Simulation summary

tetragonal (P42/nmc) Hf0.5Zr0.5O2 with Fe on 12.5% of the cation sites and compensating vacancies on 3.12% of the O sites, stress-free, one quasi-random Hf14Zr14Fe4O62 cell
functional: r²SCAN+rVV10
remark: the tetragonal cell is distorted, and is tetragonal only on average
mean Born effective charge of Fe: 3.52 e
mean Born effective charge of Hf: 5.26 e
mean Born effective charge of Zr: 5.35 e
mean Born effective charge of O: -2.62 e